{"compound": "L12 Fe3Pt", "space_group": "Pm-3m", "system": "(111) surface, 8.5 Å film", "method": "PBE", "electronic density of states near the Fermi level (within about 0.2 eV) [states/eV per atom]": 1.200, "DOS spin polarization near EF [%]": -61.15, "maximum local spin moment [Bohr magnetons]": 2.822}
{"compound": "V2MgO6", "space_group": "No. 12", "system": "(0 1 0) facet, 3.5 Å film", "method": "PBEsol", "VBM depth below vacuum [eV]": 7.42}
{"compound": "Ga2Al2GeO8", "space_group": "C2/m", "method": "PBEsol", "K0 [GPa]": 169}
{"compound": "Ge3Sb2SeS2Te3", "space_group": "Cm", "method": "LDA", "average electron effective mass [m_0]": 0.16}
{"compound": "Al7BN8", "space_group": "No. 156", "method": "r2SCAN", "mass density [g/cm^3]": 3.303, "average nearest-neighbour interatomic distance [angstrom]": 1.790, "lattice constant a [angstrom]": 6.098, "cell length c [angstrom]": 4.866, "average distance from Al to its 4 nearest neighbors [angstrom]": 1.883, "average distance from B to its 4 nearest neighbors [angstrom]": 1.668}
{"compound": "NiTiGeSi", "space_group": "No. 31", "method": "PBEsol", "lattice constant a [angstrom]": 3.814, "b-axis lattice constant [angstrom]": 5.622, "cell length c [angstrom]": 5.035, "mass density [g/cm^3]": 6.376, "average nearest-neighbour interatomic distance [angstrom]": 2.420, "shortest interatomic distance [angstrom]": 2.352}
{"compound": "Zr2As3P", "space_group": "Pm", "system": "neutral As vacancy (site 5 of 6), 24-atom cell, from the pure elements", "method": "PET-OMat-S (machine-learned potential)", "formation energy [eV]": 2.10}
{"compound": "ordered NbAs0.5P0.5", "space_group": "No. 44", "system": "(0 1 0) facet, 5.1 Å film", "method": "rev-vdW-DF2", "calculated band-gap energy [eV]": 0.00}
{"compound": "HfZrTiN3", "space_group": "P3m1", "method": "PBEsol", "lattice constant a [angstrom]": 3.138, "cell length c [angstrom]": 7.632}
{"compound": "ordered Cd0.5Zn0.5S", "space_group": "No. 160", "system": "(11-20) facet, 4.0 Å film", "method": "PBE0@PBE", "calculated smallest direct gap [eV]": 4.145}
{"compound": "ordered CdS0.5Se0.5", "space_group": "No. 160", "system": "(11-20) facet, 4.2 Å film", "method": "rev-vdW-DF2", "EA [eV]": 3.97}
{"compound": "SnCuAg2", "space_group": "No. 31", "system": "(1 0 0) facet, 6.9 Å film", "method": "PBEsol", "electronic density of states near the Fermi level (within about 0.2 eV) [states/eV per atom]": 0.323}
{"compound": "ordered Mg0.375Cd0.125Zn0.5O", "space_group": "No. 156", "method": "MACE-MPA-0 (machine-learned potential)", "elastic stiffness coefficient c44 [GPa]": 33.11, "ω_max(Γ) of the simulation cell [cm-1]": 536.3, "CdZnO2–MgZnO2 mixing energy (P3m1 endmembers as reference) [meV per atom]": 1.481, "Poisson's ratio (Hill)": 0.356, "longitudinal wave velocity of the polycrystalline aggregate [km/s]": 5.894, "transverse elastic wave velocity in the polycrystal [km/s]": 2.783}
{"compound": "ordered Rb0.5K0.5AsF6", "space_group": "No. 2", "system": "Si atom occupying an As lattice site (SiAs), 1 in 4", "method": "PBE", "remark": "doubtful: it includes the strain energy of another functional's geometry", "substitutional energy [eV]": -2.91}
{"compound": "InBP2", "space_group": "R3m", "method": "r2SCAN", "cell volume per atom [A^3/atom]": 18.3}
{"compound": "VTaO5", "space_group": "No. 11", "system": "N atom occupying an O lattice site (N_{O}) (site 2 of 5), 5% N", "method": "PBEsol", "remark": "doubtful: the moment doesn't fit the electron count, so bands are partly filled on this k-mesh", "M_tot per cell [Bohr magnetons]": 0.875, "maximum local spin moment [Bohr magnetons]": 0.372}
{"compound": "In3PAsSb", "space_group": "No. 44", "method": "r2SCAN", "lattice constant a [angstrom]": 4.381, "b-axis lattice constant [angstrom]": 4.382, "cell length c [angstrom]": 18.53, "mass density [g/cm^3]": 5.341, "average nearest-neighbour interatomic distance [angstrom]": 2.651, "shortest interatomic distance [angstrom]": 2.601}
{"compound": "Pt2O2SeS", "space_group": "Pm", "method": "rVV10", "Hill-averaged shear modulus GH [GPa]": 44.51, "modulus of elasticity (Hill average) [GPa]": 113.1, "PtOSe–PtOS mixing energy (P3m1 endmembers as reference) [meV per atom]": 0.009}
{"compound": "BaCsI3", "space_group": "No. 62", "system": "(0 0 1) facet, 10.1 Å film", "method": "HSE06@PBE", "calculated smallest direct gap [eV]": 4.672}
{"compound": "ordered Hf0.5Zr0.5O2", "space_group": "No. 115", "system": "neutral Zr self-interstitial (Zr_{i}), 24-atom cell, from the pure elements", "method": "LAK", "remark": "doubtful: it includes the strain energy of another functional's geometry", "formation energy [eV]": 4.79}
{"compound": "ordered Cd0.25Hg0.25Zn0.5S", "space_group": "No. 156", "system": "(11-20) facet, 3.9 Å film", "method": "HSE06@PBE", "VBM depth below vacuum [eV]": 6.86}
{"compound": "cubic ZrZnF6", "system": "O atom occupying a F lattice site (OF), 4.17% O", "method": "r2SCAN", "M_tot per cell [Bohr magnetons]": 1, "maximum local spin moment [Bohr magnetons]": 0.791}
{"compound": "V2Nb2CN3", "space_group": "No. 8", "method": "PBE", "shortest interatomic distance [angstrom]": 1.999}
{"compound": "ordered BiBr0.5I2.5", "space_group": "No. 8", "method": "PBE+D3(BJ)", "cell volume per atom [A^3/atom]": 41.4}